{"compound": "Heusler Ru2NbGa", "space_group": "Fm-3m", "method": "r2SCAN", "crystallographic density Dx [g/cc]": 10.38, "energy relative to the most stable decomposition products [meV per atom]": -202, "atomisation energy per atom [eV atom⁻¹]": 6.05}
{"compound": "LuCu5S4", "space_group": "P2/c, #13", "method": "PBE", "crystallographic density Dx [g/cc]": 6.10, "energy relative to the most stable decomposition products [meV per atom]": 35, "atomisation energy per atom [eV atom⁻¹]": 4.00, "observed": "LuCu5S4 (hexagonal Cu5RTe4 type): density = 5.6 g/cm³ (X-ray density)"}
{"compound": "MnFe5N2", "space_group": "C2, #5", "method": "r2SCAN", "crystallographic density Dx [g/cc]": 6.94, "energy relative to the most stable decomposition products [meV per atom]": 140, "atomisation energy per atom [eV atom⁻¹]": 4.58, "total DOS at the Fermi energy [per eV per atom]": 0.54}
{"compound": "MnPd2", "space_group": "Pnma", "method": "PBE", "crystallographic density Dx [g/cc]": 9.89, "energy relative to the most stable decomposition products [meV per atom]": -11, "atomisation energy per atom [eV atom⁻¹]": 4.04, "total DOS at the Fermi energy [per eV per atom]": 0.32}